Computed values

| compound | space group | system | theory | remark | result |
|---|---|---|---|---|---|
| RuNiCuAl2 | I4mm | (100) surface plane, 8.9 Å slab | LDA (VWN) | - | DOS within ~0.2 eV of EF 0.537 states/eV per atom |
| Ba3Al2Ge4 | C2/m | - | PET-MAD-S 1.6+D3(BJ) (machine-learned potential) | - | lowest zone-center optical phonon frequency (negative if imaginary) 50.30 cm-1 |
| Ir3Pt | C2/m | Ag substituting for Pt, 1 in every 9 substituted | MACE-MPA-0 (machine-learned potential) | - | energy of substitution 0.62 eV |
| TiNbNi2Zn2 | P-3m1 | (11-20) surface plane, 8.5 Å slab | r2SCAN+rVV10 | - | surface energy per unit area 2.59 J/m² |
| Ca2Pt7CuP3 | I-4m2 | - | AM05 | - | DOS within ~0.4 eV of EF 0.448 states/eV per atom |
| BeCd3Te4 | I-42m | (100) surface plane, 12.5 Å slab | HSE06 | - | E_vac − E_CBM 4.45 eV |
| PtCu | I41/amd | (001) surface, 15.2 Å film | r2SCAN | - | DOS within ~0.2 eV of EF 0.978 states/eV per atom |
| Sc3Rh4Ga | R-3m | neutral Sc vacancy (8-fold site), 32-atom cell | HSE06 | - | DOS within ~0.4 eV of EF 0.245 states/eV per atom |
| Ca2Ag3Ga4Al | P-4m2 | neutral vacant Ag site (8-fold site), 30-atom simulation cell, with respect to the elemental phases | LDA | doubtful: it includes the strain energy of another functional's geometry | defect formation energy 1.50 eV |
| CeC2 | - | (110) film, roughly 10 Å in thickness, outermost Ce sites occupied by Sr | r2SCAN | - | DOS within ~0.2 eV of EF 0.427 states/eV per atom; spin polarization near the Fermi level 52.25 %; maximum atom-resolved spin moment 0.762 μB |
| MgIrZn | - | (110) film, about 9 Å thick, with In for the outermost Mg | WC | - | DOS within ~0.2 eV of EF 0.572 states/eV per atom |
| Sr2Ni2Sn2N | C2/m | - | PBEsol | without LO-TO splitting | highest phonon wavenumber at q = 0 (without LO–TO splitting) 872 cm-1 |
| Pd3V2S8 | P-3m1 | - | rVV10 | - | formation energy -0.68 eV/atom |
| ordered FrBr0.8I0.2 | Immm | (100) surface plane, 7.9 Å slab | r2SCAN+D3(BJ) | - | E_vac − E_VBM 5.31 eV |
| Ga2Al2Te5Se | P1 | - | HSE06 | doubtful | hole effective mass (harmonic mean over directions) 0.392 m₀ |
| MgCdSSe | Pm | neutral vacant Se site (next to 3 Cd and 1 Mg), 32-atom simulation cell, with respect to the elemental phases | r2SCAN+rVV10 | doubtful: it includes the strain energy of another functional's geometry | defect formation energy 3.20 eV |
| Ta5Co | Cmmm | (010) surface plane, 19.9 Å slab | HSE06 | - | calculated E_gap 0.00 eV |
| Hf5C4N | C2/m | - | r2SCAN | - | DOS within ~0.2 eV of EF 0.141 states/eV per atom |
| WMoS3Te | Pm | sheet, 2 layers thick | GW (G0W0@PBE) | - | calculated E_gap 1.77 eV |
| Bi2Pd | Fm-3m | Mg substituting for Bi, 1 in 16 | r2SCAN | - | DOS within ~0.4 eV of EF 0.404 states/eV per atom |
| Mo2Ru3Ni | P3m1 | - | r2SCAN+rVV10 | - | mean atomic volume 13.7 A^3/atom |
| ordered WSe0.25S1.75 | Cm | - | SCAN | doubtful: it includes the strain energy of another functional's geometry | energy of mixing ΔE_mix (reference states: WSe2 and WS2, both in space group P63/mmc) 1.706 meV atom⁻¹ |
| ZnSnO3 | Pnc2 | (010) surface plane, 15.6 Å slab | LDA | - | E_vac − E_VBM 6.30 eV |
| La2Ni4AuSb3 | P-4m2 | Hg substituting for Au, 1 in every 4 substituted | HSE06 | - | DOS within ~0.4 eV of EF 0.354 states/eV per atom |